Calculations on the (11-20) surface of SrAlGeH (P3m1) (8.5 Å film) with optB88-vdW (remark: doubtful: it includes the strain energy of another functional's geometry) yield a surface energy of 1.0 J/m2. Calculations on the (001) facet of MgAl (No. 10) (7.6 Å film) with PBE (remark: doubtful: it includes the strain energy of another functional's geometry) yield a surface energy of 0.6 J/m2.